DFT results

Task: estimate the PBEsol on r²SCAN geometries result for the La(Co) defect in cobalt disilicide (CoSi2) (Fm-3m) (remark: not checked against measurements).
Answer: solution energy (against bulk La and bulk Co) 5.13 eV

Q: What does optB86b-vdW on r²SCAN geometries give for Cr on Ti's site in Ti5Si3 (P63/mcm) (the lowest of the inequivalent sites, rich limits set by the pure elements or spontaneous vacancies, ignoring other compounds) (remark: not checked against measurements)?
A: The solution energy (Ti-rich, Cr from bulk Cr) is 0.49 eV and the solution energy (Si-rich, Cr from bulk Cr) is -0.75 eV.

Task: estimate the DFT-r2SCAN result for the Re(i) defect in Ta2AlC (P63/mmc) (remark: not checked against measurements).
Answer: solution energy (against bulk Re) 2.20 eV

Task: estimate the PBEsol on r²SCAN geometries result for the Be(N) defect in Ti2AlN (P63/mmc) (remark: not checked against measurements).
Answer: solution energy (against bulk Be and N2) 5.82 eV

Q: What does RPBE on r²SCAN geometries give for the In(N) defect in tantalum mononitride (TaN) (P-62m) (remark: not checked against measurements; may not be converged with the cell's size)?
A: The solution energy (against bulk In and N2) is 11.04 eV.

Task: estimate the RPBE on rescaled r²SCAN geometries result for F at a vacancy trap on the W sublattice of tungsten semicarbide (W2C) (P-31m) (F next to 3 W and 1 C, including the vacancy's formation, F taken from F2 gas, removed W referred to the pure element) (remark: not checked against measurements).
Answer: solution energy (without zero-point energy) 0.10 eV and solution energy (with zero-point energy from r2SCAN) 0.13 eV

Task: estimate the r²SCAN+rVV10 on rescaled r²SCAN geometries result for the Cl(i) defect in dinickel silicide (Ni2Si) (Pnma) (most stable site, Cl next to 4 Ni and 2 Si, Cl taken from Cl2 gas) (remark: not checked against measurements; the small cell strains the interstitial, raising its energy).
Answer: solution energy (without zero-point energy) 5.93 eV and solution energy (with zero-point energy from r2SCAN) 5.96 eV

Q: What does RPBE on r²SCAN geometries give for interstitial Cd in MoSi2 (I4/mmm) (remark: not checked against measurements; may not be converged with the cell's size; a lower, disordered structure isn't counted; it pushes an atom of Si off its site)?
A: The solution energy (against bulk Cd) is 7.14 eV.

Q: What does PBEsol on r²SCAN geometries give for the Ni(Mo) defect in molybdenum phosphide (MoP) (P-6m2) (remark: not checked against measurements)?
A: The solution energy (against bulk Ni and bulk Mo) is 1.58 eV.

Task: estimate the DFT-r2SCAN result for an added Ag atom in a-LaAlO3 (charge +1, Fermi level at mid-gap, mean over cells' lowest sites) (remark: not checked against measurements; a learned potential made the glass).
Answer: solution energy (against bulk Ag) 1.35 eV and solution energy (against a free Ag atom) -1.52 eV

Task: estimate the optB86b-vdW on r²SCAN geometries result for the Fe(Mo) defect in dimolybdenum carbide (Mo2C) (Pbcn) (rich limits set by the pure elements or spontaneous vacancies, ignoring other compounds) (remark: not checked against measurements).
Answer: solution energy (Mo-rich, Fe from bulk Fe) 0.89 eV and solution energy (C-rich, Fe from bulk Fe) 0.61 eV

Task: estimate the DD-PBE0 on r²SCAN geometries result for an added In atom in a-LaAlO3 (charge +1, Fermi level at mid-gap, mean over cells' lowest sites) (remark: not checked against measurements; a learned potential made the glass).
Answer: solution energy (against a free In atom) -1.17 eV